formula, space group, case, theory, result
Ra2IrNiO6, "Fm-3m, cubic", "neutral native Ni interstitial, 30-atom host supercell", PBE0, calculated largest eigenvalue gap in the neighborhood of the Fermi level 1.725 eV; calculated energy gap between occupied and unoccupied states 1.725 eV; total magnetic moment per cell 13 μ_B; largest local spin magnetic moment μ_spin 1.762 μ_B
Ti4Pt3NiGe4, "R3m, rhombohedral", -, HSE, calculated largest eigenvalue gap in the neighborhood of the Fermi level 1.228 eV; calculated energy gap between occupied and unoccupied states 1.228 eV